Computed values

(11-20)-oriented NbV2C2 surface (space group No. 166), 7.5 Å slab; HSE03; density of states within about 0.2 eV of the Fermi energy: 0.309 states/eV per atom; degree of spin polarisation around E_F: 3.44 %; highest spin moment of any atom: 1.050 Bohr magnetons
Ti6Ta2Mo (space group P-3), (11-20) surface, 15.7 Å film; rev-vdW-DF2; density of states within about 0.2 eV of the Fermi energy: 1.247 states/eV per atom
(100)-oriented TiRuSi surface (space group No. 62), 12.1 Å slab; HSE; density of states within about 0.2 eV of the Fermi energy: 0.478 states/eV per atom
Sc2SbTe (space group No. 166); HSE; density of states within about 0.2 eV of the Fermi energy: 0.418 states/eV per atom; mean magnitude of the group velocity on the Fermi surface: 5.983 10⁵ m/s
BaSrPdAl (space group No. 160); v2-sregTM; density of states within about 0.2 eV of the Fermi energy: 0.992 states/eV per atom; mean magnitude of the group velocity on the Fermi surface: 3.027 10⁵ m/s
(100)-oriented Ag2In3Sn2 surface (space group No. 12), 8.3 Å slab; LDA (remark: doubtful); density of states within about 0.2 eV of the Fermi energy: 0.395 states/eV per atom
(10-10)-oriented Sc3CoGa3Sn2 surface (space group No. 189), 18.0 Å slab; GGA-PBEsol; density of states within about 0.2 eV of the Fermi energy: 0.390 states/eV per atom
V4NiGa (space group No. 65); HISS+SOC; density of states within about 0.2 eV of the Fermi energy: 0.501 states/eV per atom
Zr3SnN (space group Cmcm), (100) surface, 5.1 Å film; vdW-DF2; density of states within about 0.2 eV of the Fermi energy: 0.892 states/eV per atom
Ag4TeSe5 (space group I4/m), (110) surface, 18.5 Å film; r²SCAN; density of states within about 0.2 eV of the Fermi energy: 0.488 states/eV per atom
Ti2VSi6 (space group C222), (001) surface, 6.5 Å film; HSE; density of states within about 0.2 eV of the Fermi energy: 0.661 states/eV per atom
CaPdBi, (110) film, about 7 Å thick, with Sr for the outermost Ca; LDA (remark: doubtful); density of states within about 0.2 eV of the Fermi energy: 0.705 states/eV per atom
(101)-oriented Ca3Y surface (space group No. 129), 11.1 Å slab; r²SCAN; density of states within about 0.2 eV of the Fermi energy: 1.347 states/eV per atom
Ta5W4Cu (space group No. 123); r²SCAN-L; density of states within about 0.2 eV of the Fermi energy: 0.839 states/eV per atom
(110)-oriented Mg4RhNi surface (space group No. 123), 6.6 Å slab; HSEsol (remark: doubtful); density of states within about 0.2 eV of the Fermi energy: 0.453 states/eV per atom
Au4Cu5Zn, (100) thin film, ~13 Å thick, indexed on the ordered crystal's axes; r²SCAN-L (remark: doubtful); density of states within about 0.2 eV of the Fermi energy: 0.295 states/eV per atom
(001)-oriented Pt2Cu surface (space group No. 139), 22.3 Å slab; r²SCAN+SOC; density of states within about 0.2 eV of the Fermi energy: 1.088 states/eV per atom
1T-tantalum ditelluride (space group No. 164), two-dimensional (2D) nanosheet, number of layers: 2; HSE06+D3(BJ); density of states within about 0.2 eV of the Fermi energy: 0.492 states/eV per atom
NbAsSe5 (space group No. 11), two-dimensional (2D) nanosheet, number of layers: 2; LDA (remark: doubtful); density of states within about 0.2 eV of the Fermi energy: 0.360 states/eV per atom
AsP (space group No. 12), two-dimensional (2D) nanosheet, number of layers: 5; rVV10; density of states within about 0.2 eV of the Fermi energy: 0.111 states/eV per atom
(001)-oriented V2TiO5 surface (space group No. 63), 14.6 Å slab; GGA-PBEsol; density of states within about 0.2 eV of the Fermi energy: 0.727 states/eV per atom; degree of spin polarisation around E_F: 99.38 %; highest spin moment of any atom: 1.456 Bohr magnetons
(100)-oriented Zr2Co2Al surface (space group No. 71), 8.0 Å slab; HSE; density of states within about 0.2 eV of the Fermi energy: 0.581 states/eV per atom
(110)-oriented RuIr2NiAl4 surface (space group No. 99), 4.2 Å slab; GGA-PBEsol; density of states within about 0.2 eV of the Fermi energy: 0.883 states/eV per atom
NbCoAl (space group Pnma), (010) surface, 5.8 Å film; GGA-PBEsol; density of states within about 0.2 eV of the Fermi energy: 0.808 states/eV per atom